DFT results

Q: What does GW (G₀W₀@PBE) give for NaSi2N3 in Cmc21, orthorhombic (under uniaxial strain of -2.4% in the [010] direction)?
A: The calculated VBM–CBM gap is 6.16 eV.

Task: estimate the LDA result for Mg3P in Pm-3m, cubic.
Answer: lowest q = 0 optical phonon frequency ν_opt (minus sign if imaginary) 96.07 1/cm